Computed values

* VNiRuGa in F-43m, cubic: r2SCAN average partial charge on vanadium by Bader partitioning 1.11 e, average partial charge on nickel by Bader partitioning -0.33 e, average partial charge on ruthenium by Bader partitioning -1.03 e, average partial charge on gallium by Bader partitioning 0.24 e
* Ni(NH3)4(SCN)2 in C2/m: r²SCAN+rVV10 average partial charge on nickel by Bader partitioning 1.28 e, average partial charge on carbon by Bader partitioning 0.53 e, average partial charge on nitrogen by Bader partitioning -1.22 e, average partial charge on hydrogen by Bader partitioning 0.40 e, average partial charge on sulfur by Bader partitioning 0.08 e
* Pt2ZnAl in I4/mmm, tetragonal: r2SCAN average partial charge on platinum by Bader partitioning -1.36 e, average partial charge on zinc by Bader partitioning 0.59 e, average partial charge on aluminum by Bader partitioning 2.13 e
* Ag5Cu3HP4O16 in C2/c, monoclinic: r²SCAN+U average partial charge on silver by Bader partitioning 0.72 e, average partial charge on copper by Bader partitioning 1.31 e, average partial charge on hydrogen by Bader partitioning 0.67 e, average partial charge on phosphorus by Bader partitioning 3.86 e, average partial charge on oxygen by Bader partitioning -1.48 e
* Ti6Ni7Zn16 in Fm-3m: r2SCAN average partial charge on titanium by Bader partitioning 1.19 e, average partial charge on nickel by Bader partitioning -0.63 e, average partial charge on zinc by Bader partitioning -0.17 e
* ScZr2Ni9 in P4/mmm, tetragonal: r2SCAN average partial charge on scandium by Bader partitioning 1.51 e, average partial charge on zirconium by Bader partitioning 1.56 e, average partial charge on nickel by Bader partitioning -0.51 e
* YSc2GaO in P4/mmm, tetragonal: r2SCAN average partial charge on yttrium by Bader partitioning 1.39 e, average partial charge on scandium by Bader partitioning 1.29 e, average partial charge on gallium by Bader partitioning -2.35 e, average partial charge on oxygen by Bader partitioning -1.62 e
* Ba2CuTi2F14 in C2/c, monoclinic: r²SCAN+U average partial charge on barium by Bader partitioning 1.78 e, average partial charge on copper by Bader partitioning 1.44 e, average partial charge on titanium by Bader partitioning 2.57 e, average partial charge on fluorine by Bader partitioning -0.72 e